DFT results

Formula	Case	Method	Remark	Shortest O-Ti distance from the solute [Å]	Shortest O-Mo distance from the solute [Å]	Voronoi volume of the O solute [Å³]
O at the coincidence interface of Mo(110) with Ti(0001)	most stable site, one solute atom per 1.05 nm², matched at 15:14 surface cells, rotated by 0.4°, Ti strained by 1.4% and -0.6%	r2SCAN	an idealized interface, with no sites tried inside the Ti; the partner has distorted; a lower, rearranged form isn't counted	1.98	2.29	9.4